Crystal & Method & Remark & Reaction energy (each species adsorbed separately) [eV] \\
\hline
CHNH dissociation into CH and NH on the Si-terminated (011) surface of MnP-type RhSi (lattice axes b < a < c) & rev-vdW-DF2 & not checked against measurements & 1.34 \\
reaction [CH3][N]1[Si]2[N]([CH3])[C]12[CH3]* → cyclo[C(CH3)(NCH3)N(CH3)Si]* on Ru(10-11) & r2SCAN+rVV10//rev-vdW-DF2 & not checked against measurements; a bond is so stretched that an adsorbate may be little more than its pieces; a pose with a barely broken bond is lower & -0.31 \\
MoOCl$_2$* dissociation to MoCl$_2$* + O* at the (110) surface of molybdenum & RPBE//rev-vdW-DF2 & this method puts whole depositions too far uphill & -0.85 \\
NiCl$_2$_ads → NiCl_ads + Cl_ads on silicon-terminated NiSi$_2$(111) & rev-vdW-DF2 & this method puts whole depositions too far uphill & -0.89 \\